First-principles data

Task: estimate the r²SCAN+rVV10 result for the (001) surface of BiZrO3F (space group P-1).
Answer: E$_{surf}$ 0.76 J m⁻²

Task: estimate the r2SCAN result for SrPt3Zn2 (space group P6/mmm).
Answer: bulk modulus B$_0$ 135 GPa

Task: estimate the RPBE result for a (111) slab of IrSn$_2$ (space group Fm$\bar{3}$m) (remark: on (111), nearest to Ir).
Answer: DFT-RPBE H$_2$ dissociation barrier starting from the gas-phase molecule 0.78 eV and DFT-RPBE transition state energy for dissociative chemisorption of H$_2$ 0.78 eV

Q: What does r2SCAN give for a neutral O vacancy in Sr2NiWO6 (space group I4/m) (O-rich)?
A: The energy of formation is 5.57 eV.

Q: What does HSE06 give for corundum-type Mg$_4$Ta$_2$O$_9$ (space group P$\bar{3}$c1)?
A: The smallest HSE06 direct gap between the first and second conduction bands near the band edge (up to 5 eV) is 0.22 eV.

Q: What does r2SCAN give for a neutral selenium vacancy in K$_3$NaSn$_3$Se$_8$ (space group P4/nbm) (under selenium-rich conditions)?
A: The energy of formation is 1.33 eV.

Task: estimate the HSE06 result for Fe$_2$WO$_6$ (space group P4$_2$/mnm).
Answer: calculated energy gap 3.21 eV

Q: What does HSE06 give for Ga$_4$TiO$_8$ (space group C2/m)?
A: The calculated min. direct gap is 4.32 eV, the calculated band-gap energy (incl. SOC) is 4.31 eV, the ρ$_{calc}$ is 5.21 g/cm3 and the E$_{hull}$ (compound itself excluded from the hull) is 2 meV atom⁻¹.

Task: estimate the r²SCAN+rVV10 result for Y2TlTe (space group Cmcm).
Answer: bulk modulus B$_0$ 67 GPa

Task: estimate the r2SCAN result for V$_7$Sn (space group I4/mmm).
Answer: modulus of rigidity (G) 66 GPa and modulus of elasticity 172 GPa

Q: What does r²SCAN+rVV10, against HSE06's band edges give for hafnium on the vanadium site in beta-vanadium pentoxide?
A: The donor ionization energy is 2.08 eV, the acceptor level above the VBM is 0.97 eV, the trap depth of the deepest defect level, relative to the nearest band edge is 0.97 eV, the defect emission peak energy is 0.93 eV and the classical barrier for nonradiative carrier capture is 0.22 eV.

Q: What does r2SCAN give for a (113) slab of YAgSb$_2$ (space group P4/nmm)?
A: The E$_{surf}$ is 0.81 J m⁻².

Task: estimate the r2SCAN result for CaYIO6 (space group P-31c).
Answer: heat of formation -2.06 eV per atom

Q: What does the study of adsorption in HSE06 (starting from r²SCAN's structures) give for a (010) slab of vanadium monoxide (space group Pmmn)?
A: The ΔE$_{ads}$(CO) at the HSE06 level is -1.06 eV, the ΔE$_{ads}$(H$_2$O) at the HSE06 level is -0.54 eV and the adsorption energy of CO relative to that of H$_2$O at the HSE06 level is -0.52 eV.

Task: estimate the r2SCAN result for GaSiTe (space group R$\bar{3}$m).
Answer: lowest formation energy of an A$_B$ + B$_A$ antisite defect pair 0.75 eV

Q: What does the study of doping limits (r²SCAN, against HSE06's band edges) give for Ca12Al14O33 (space group I-4)?
A: The n-type doping limit below the conduction band minimum is -0.63 eV and the p-type doping limit above the VBM is 1.19 eV.